According to one-shot HSE06 on r2SCAN+rVV10 orbitals and geometries, a free-standing (101) slab of polar orthorhombic (Pca21) HfO₂ with 8 cation layers (polarization axis c, -1.5% applied biaxial strain, adsorbate-free, faces identified by their as-cleaved polarity) (remark: not checked against measurements; the film left that phase as it relaxed, and what it became depends on the search) has a (E_slab − N·E_bulk)/(2A), with E_bulk at the same strain as the slab of 1.786 J m-2 and a ΔE vs. unstrained bulk m-phase (P21/c) of 586.4 meV per cation.

At the PBEsol on r2SCAN+rVV10 geometries level, a Pbcn Hf₀.₅Zr₀.₅O₂ (100) slab in vacuum (6 cation layers) ((hkl) in the 4.9 × 5.7 × 5.2 Å cell setting, Hf/Zr ordered in alternate planes, in-plane εxx = εyy = -3%, no adsorbates) (remark: not checked against measurements; the film left that phase as it relaxed, and what it became depends on the search) shows a (E_slab − N·E_bulk)/(2A), with E_bulk at the same strain as the slab of 1.277 J m-2, a ΔE vs. unstrained bulk m-phase (P21/c) of 539.4 meV per cation and a size of the vacuum-level shift from one face to the other of 0.00 eV.

At the HSE06 on r2SCAN+rVV10 geometries level, a free-standing (001) slab of polar orthorhombic (Pca21) ZrO₂ with 6 cation layers (c as the polar axis, biaxial strain of +3%, OH⁻/H⁺ adsorbed on the positive/negative polar surfaces, 1 each per 28 Å²) (remark: not checked against measurements; includes the effect of the field from its faces' net charge) shows an excess energy per surface area (mean of both faces, relative to the equally strained crystal and free H2O at 0 K) of 1.149 J/m² and an energy relative to the bulk monoclinic (P21/c) phase without strain and free H2O at 0 K of 481.8 meV per cation.